w-BN (space group P63mc, No. 186) was studied in DFT (LDA), where its average electron effective mass equals 0.41 m_e.

Within optB86b-vdW, alpha-B (space group R-3m, No. 166) (-3% biaxial strain in the (0001) plane, other dimensions held) (remark: doubtful) is found to have an average electron effective mass of 1.02 m_e. When unstrained B (β-rhombohedral, R-3m) is measured, the electron mass is 4.5 m_e.